Calculated properties

ordered Mg<sub>0.2</sub>Cd<sub>0.4</sub>Zn<sub>0.4</sub>O (R3m, No. 160) | HSE06 | calculated band gap 1.78 eV
MnIn2 (P4/mmm) | PBEsol | calculated band gap 0.00 eV
ordered In<sub>0.4</sub>Al<sub>0.6</sub>As<sub>0.8</sub>Sb<sub>0.2</sub> (Cm, No. 8) | HSE06 | calculated band gap 1.46 eV
tantala (Ta<sub>2</sub>O<sub>5</sub>) (C2/m, No. 12) | B1WC (remark: doubtful: a label or description may not fit the structure that was computed) | calculated band gap 4.52 eV; vs measured: Ta2O5 (phase not stated): band gap = 3.9 eV